sinoite (disilicon dinitride oxide), O on the N site adjacent to an Al dopant on a Si site (O_N–Al_Si), charge -1, spin 1/2, about C1 symmetry, nucleus: Al with 2 O at 1.71 to 1.74 Å and 2 N at 1.83 to 1.84 Å, part of the defect, 3.65 Å from the atom with the most spin
functional: DD-PBE0 on HSE06 geometries
remark: this charge is never the stable one; the isotropic part lacks core polarization
a_iso(²⁷Al): -0.11 MHz
²⁷Al dipolar hyperfine coupling b (A_∥ = a_iso + 2b): 0.24 MHz

HfSiO4 [I41/amd], Ti on Hf's site next to interstitial H, in its lowest form at each charge
functional: DD-r²SCAN
remark: not checked against measurements
(+/0) thermodynamic transition level above the valence band edge: 3.85 eV
d(E_T − E_V)/dp, +1/0 level: 29 meV/GPa
pressure coefficient of the energy separation from the (+1/0) level up to the CBM: -5 meV/GPa

transfer of one hydrogen atom from (CH3)3CNH2* to the surface, leaving CH3C(CH2)(CH3)NH2*, on Ir(111) initially covered with 1.9 EtCp groups/nm², 1.61 nm² of surface per periodic cell
functional: rev-vdW-DF2
remark: this method missed its lab check on clean surfaces' barriers; any barrier to entering the layer is left out
E_a,app (from the gas-phase reactant): -0.41 eV

Ni3Si [Pm-3m], P trapped at a vacancy of Ni, P next to 11 Ni and 1 Si, one Si atom moved from its own site to a site of Ni, including the vacancy's formation, P taken from PH3 with release of H2, removed Ni referred to the pure element
functional: RPBE on rescaled r²SCAN geometries
remark: not checked against measurements
solution energy E_sol excluding zero-point energy: 0.61 eV
impurity solution energy after r2SCAN zero-point correction: 0.42 eV

beta-trisilicon tetranitride, Si on the N site adjacent to an Al dopant on a Si site (Si_N–Al_Si), 3-fold Si-coordinated N site, mean distance 1.73 Å, total magnetic moment 0 μB for q = 0 and 1 μB for q = -1, metastable configuration for q = -1
functional: HSE06
remark: one charge is never the lowest (negative U); the pair isn't bound at some charges
(0/-) thermodynamic transition level above the valence band edge: 4.28 eV
(0/-) thermodynamic transition level below the conduction band edge: 1.48 eV

bare Si0.5Ge0.5(100) in the p(2×2) buckled-dimer reconstruction, Si atom (in SiH3; bonded to 3 H, and to Ge of the surface) of reacted Si2H6 (split into SiH3 (on Si) and SiH3 (on Ge)), adsorbed at a surface density of 0.82 × 10¹⁴ per cm²
functional: HSE06 ΔSCF on r²SCAN+rVV10 geometries
remark: not checked against measurements; one random arrangement of the alloy; other products may be lower
Si 2p3/2 binding energy shift relative to Si bonded to 3 H and Si in gas-phase Si2H6: -1.49 eV

clean Cu(100) single-crystal surface, ordered monolayer of the carboxylic acid C13H23F3O2 (R-COOH → RCOO* + ½ H2, R = 12,12,12-trifluorododecyl), areal density 3.94 nm⁻², 1-molecule supercell
functional: BEEF-vdW on rev-vdW-DF2 geometries
remark: not checked against measurements
ΔE_rxn per molecule (vs uncoated surface + gas, negative if favourable): -1.40 eV
substrate work function before coating: 4.73 eV

fragmentation of adsorbed SiH3Cl into adsorbed SiH2Cl and one hydrogen adatom on the Si-terminated (111) face of C54 TiSi2 precovered with bromine at an areal density of 8.8 atoms/nm², 1.36 nm² of surface per periodic cell
functional: harmonic transition-state theory on optB88-vdW//rev-vdW-DF2
remark: the same calculation in rev-vdW-DF2 missed its lab check on clean surfaces' barriers; the layer has a lower arrangement that the search missed; the barrier may be too high, as the path starts above the reactants' lowest state; the surface itself rearranges; counts from the reactant's rearranged layer; the top may be too high, as its layer is in a higher form than the reactant's; the search may have missed a lower arrangement of the layer; may include a further rebuilding of the surface; the layer is metastable
log10 of the reactive sticking coefficient at 300 °C, neglecting site blocking by the layer: -17.8

amorphous ternary oxide containing gallium and zinc in a mole ratio of 5 to 1, O atom (bonded to 3 Ga; to 2 Ga and 1 Zn without the defect; 2.82 Å from the defect) at an O vacancy holding one H (charge +1; as H on metal; the missing O was bonded to 3 Ga and 1 Zn; nearest metals Ga at 1.7 Å, Ga at 2.1 Å, Ga at 2.3 Å, Zn at 2.8 Å and Ga at 3.5 Å)
functional: r2SCAN
remark: not checked against measurements; a learned potential made the glass; without the cell's charged background, about 0.2 eV higher per unit of positive charge; with the core hole its sign may differ
O 1s binding energy shift without final-state effects, relative to the O average in the defect-free film: 0.10 eV
O 1s binding energy shift without final-state effects, relative to the same atom in the absence of the defect: 0.23 eV

monoclinic hafnium(IV) oxide, O vacancy adjacent to a N dopant on an O site (V_O–N_O), 3-fold Hf-coordinated O site (mean distance 2.08 Å) and 3-fold Hf-coordinated O site (mean distance 2.08 Å), total magnetic moment 0 μB for q = +3 and 1 μB for q = +2, metastable configuration for q = +2
functional: DD-r²SCAN
remark: one charge is never the lowest (negative U); from an extrapolated curve; such barriers missed their lab check, and real ones can be far lower
E_b,n (classical, CC diagram, q = +3 before capture): 0.40 eV

aqueous ScF2(H2O)-OSc(OH)2(H2O) + H2O2 reaction (Sc–O cleaved, etchant O–O bond preserved, Sc2O3 cluster model), 3 additional explicit H₂O, etchant at 1 mol L⁻¹, path starting with binding of the new group at the metal center
functional: LC-ωPBE-D3(BJ)/SMD//B3LYP-D4
remark: this method missed its lab check; in ωB97M-V/SMD it lies below a neighboring minimum, so is no barrier from that side; includes the metal's uptake of water; the metal may hold too few waters; forms with a further bridge, which can be much lower, were left out
G(TS2) − G(separated reactants) for H transfer at 25 °C: -78.3 kJ mol⁻¹
Gibbs free energy of TS3 (H transfer) relative to the separated reactants at 25 °C: -85.6 kJ mol⁻¹

F-covered monoclinic HfO2(-111), 18.3 F atoms/nm², reaction Hf* + 4 F* + 2 THF(g) → Hf vacancy + HfF4(THF)2(g) at a top Hf atom (originally bonded to 6 F; already out on the surface, 6.3 Å from its lattice site), 1.31 nm² cell of a rebuilt version of the surface
functional: HSE06-D3(BJ)//r²SCAN+rVV10
remark: not checked against measurements; the surface has many rebuilt forms, and lower ones may exist; the surface is metastable, as it has a lower form
energy of the overall reaction per atom removed: 0.67 eV

SiHCl2 adsorbed on Si-terminated Mo3Si(110) precovered with 8.9 Cl per nm², 1.35 nm² cell
functional: r²SCAN+rVV10//rev-vdW-DF2
remark: the same calculation in rev-vdW-DF2 missed its lab check on clean surfaces; the layer rearranges into a higher form than its reference, and a lower one may exist
ΔE_f (vs. HCl(g), SiH4(g), H2(g)): -0.87 eV
ΔE_ads relative to the clean surface (positive = weaker adsorption): 2.03 eV

zinc-blende gallium monoarsenide, Li interstitial (Li_i), charge +1, Td symmetry, local vibrational mode: the only one, 3-fold degenerate
functional: RPBE at r²SCAN's lattice
harmonic frequency calculated in the 64-atom host supercell with one k-point: 389 cm^-1

α-cristobalite SiO2(101) with a surface NH2 density of 4.9 nm⁻², etch step (*O)3SiF + HF(g) + H2O(g) → (*O)2SiF2 + *OH + H2O(g) (HF breaking the Si-O back bond, with H2O as the proton's relay), computational cell spanning 1.63 nm² in the surface plane
functional: HSE06-D3(BJ)//r²SCAN+rVV10
remark: not checked against measurements; a better way to the gas may need less; the surface is metastable, as it has a lower form
desorption energy E_des of the volatile product: 0.46 eV

wurtzite gallium mononitride, Zn dopant on a Ga site adjacent to a Mg dopant on a Ga site (Zn_Ga–Mg_Ga), charge -1, spin 1/2, about C1 symmetry, nucleus: Ga with 4 N at 1.92 to 1.95 Å, 1.92 Å from the atom with the most spin, mean of 2 alike
functional: PBEsol on HSE06 geometries
Voronoi spin population of the atom: 0.000 electrons